w-aluminum nitride, B_Al–B_Al, charge +1, spin 1/2, about C1 symmetry, nucleus: N with 4 Al at 1.87 to 1.90 Å, 2.92 Å from the atom with the most spin; DD-PBE0 on HSE06 geometries; isotropic part of the nitrogen-14 hyperfine tensor: 1.95 MHz; axial part b of the ¹⁴N hyperfine interaction (A∥ = a_iso + 2b): 1.58 MHz; ¹⁴N NQCC: 0.09 MHz; Voronoi atomic spin population ρ: 0.025 electrons